Compound	Symmetry	System	Theory	Remark	Result	expt.
CsH2AsO4	P2_1/m, monoclinic	-	MACE-MPA-0+D3(BJ) (machine-learned potential)	-	highest Γ-point phonon frequency of the simulation cell 2855 1/cm	-
Si4GeC3	P-43m	neutral C interstitial, 32-atom cell	DFT (LDA)	doubtful	density of electronic states g(E) within roughly 0.4 eV on either side of the Fermi level 0.194 states/eV per atom	-
Ga2TeSe	P3m1, trigonal	-	r2SCAN+D3(BJ)	doubtful: it includes the strain energy of another functional's geometry	heat of formation -0.52 eV per atom	-
W3S3TeSe2	Cm, monoclinic	-	rev-vdW-DF2	-	electron effective mass m* 0.60 m₀	-
Pd2Si (10-10)	P-62m, hexagonal	d_slab = 22.4 Å	DFT-PBEsol	-	surface formation energy 1.71 J/m2	-
2H-ZnSe (10-10)	-	d_slab = 3.4 Å	WC	doubtful: it includes the strain energy of another functional's geometry	surface formation energy 0.39 J/m2	ZnSe (F-43m): surface energy = 0.6 J/m² ((110) face, fracture energy, fracture experiments)
HfZrSiGeO8	I-4m2, tetragonal	neutral V_O (next to 1 Ge), 36-atom cell, chemical potentials of the pure elements	DFT-PBE	doubtful: it includes the strain energy of another functional's geometry	formation energy E_f 3.34 eV	-
Sc3Cd2AgSn3	Amm2, orthorhombic	-	SevenNet-0 (machine-learned potential)	-	atomic volume 23.0 Å^3/atom	-
α-Al2O3	R-3c	(0001) surface, 6.6 Å film	PBEsol+D3(BJ)	-	ionization potential (IP) 6.99 eV	-
TiAgZn3P4	P-43m	neutral Ti-on-P antisite, 36-atom cell, from the pure elements	PET-OMat-S (machine-learned potential)	-	formation energy E_f -2.47 eV	-
Mg2ZnO3 (001)	C2/m, monoclinic	d_slab = 17.0 Å	DFT-PBEsol	-	calculated direct band gap 2.424 eV	-
LiO	P-62m, hexagonal	neutral V_Li (site 2 of 2), Li-rich limit, 36-atom supercell	DFT-r2SCAN	doubtful: it includes the strain energy of another functional's geometry	formation energy E_f 3.72 eV	-